DFT results

Q: What does r2SCAN+rVV10 give for TaO2(NO3) (space group Pnma, orthorhombic)?
A: The mass density is 4.74 g/cc, the energy above the lowest-energy combination of other phases is 25 meV atom⁻¹ and the cohesive energy per atom is 5.56 eV per atom.

Task: estimate the r2SCAN+U result for NiMnCr2O6 (space group R3, rhombohedral).
Answer: mass density 5.42 g/cc and energy above the lowest-energy combination of other phases 24 meV atom⁻¹

Task: estimate the r2SCAN+U result for Ti2NbO5 (space group C2).
Answer: mass density 4.89 g/cc and energy above the lowest-energy combination of other phases 69 meV atom⁻¹

Q: What does r2SCAN+rVV10 give for SrAgScTe3 (space group Cmcm, orthorhombic)?
A: The mass density is 5.99 g/cc, the energy above the lowest-energy combination of other phases is 36 meV atom⁻¹ and the cohesive energy per atom is 4.09 eV per atom.